First-principles data

According to r2SCAN on r2SCAN+rVV10 geometries, a surface Ge atom (bonded to 3 Ge, and to Al of the adsorbate; 0.1 Å above the adsorbate-free surface's top heavy atom) beside the adsorbed product of the step Ge-H* + AlMe3 → Ge-AlMe2* + CH4 on hydrogen-passivated Ge(100)-2×1 surface with a single H on every dimer atom (at a coverage of 0.78/nm²) (remark: the product may have lower forms) has a ground-state q_Bader(Ge) of -0.56 e and a Bader charge of Ge with the core hole (hole charge included) of -0.78 e.

At the r2SCAN on r2SCAN+rVV10 geometries level, a surface Ge atom (bonded to 3 Si, and to Al of the adsorbate; 0.4 Å below the adsorbate-free surface's top heavy atom) beside intact adsorbed AlCl3 on bare Si0.5Ge0.5(100), with buckled dimers (p(2×2)) (coverage 0.82 per nm²) (remark: one random arrangement of the alloy) shows a ground-state q_Bader(Ge) of -0.66 e and a Bader charge of Ge with the core hole (hole charge included) of -1.16 e.

At the DFT-r2SCAN level, an interstitial germanium atom in Nb4N3 (I4/mmm) shows a Ge Bader charge of -0.99 e, a Ge site moment, m(Ge) of 0 μ_B, a defect relaxation volume of 14.9 Å^3, a shortest Ge-Nb interatomic distance of 2.39 Å and a shortest Ge-N interatomic distance of 3.10 Å.

According to DFT-r2SCAN, Ge on N's site in Ti2CN (I41/amd) (an ordered alloy) has a Ge Bader charge of -1.08 e, a Ge site moment, m(Ge) of 0 μ_B, a defect relaxation volume of 14.1 Å^3 and a shortest Ge-Ti interatomic distance of 2.33 Å.

According to DFT-r2SCAN, carbon-site germanium in AlTi2C (P63/mmc) has a Ge Bader charge of -1.46 e, a Ge site moment, m(Ge) of 0 μ_B, a defect relaxation volume of 17.1 Å^3 and a shortest Ge-Ti interatomic distance of 2.34 Å.

According to DFT-r2SCAN, Ge on Nb's site in NbC (Fm-3m) has a Ge Bader charge of 1.36 e, a Ge site moment, m(Ge) of 0 μ_B, a defect relaxation volume of -0.4 Å^3 and a shortest Ge-C interatomic distance of 2.20 Å.

According to DFT-r2SCAN, germanium-site gallium neighboring germanium-site antimony in argutite (GeO2) (in the q = 0 charge state) has a Ge Bader charge (one atom, 4.4 Å from the defect center) of 2.59 e.

According to DFT-r2SCAN, vacancy-mediated migration of germanium in TiSi (Pnma) (Si-site substitution plus Si vacancy, b < c < a cell convention) has a Bader atomic charge of germanium in the transition-state configuration of -1.27 e, a magnetic moment of Ge at the transition state of 0 μ_B, a V_rel (saddle point) of 6.9 Å^3, a closest Ge-Si contact in the saddle-point configuration of 2.42 Å and a closest Ge-Ti contact in the saddle-point configuration of 2.54 Å.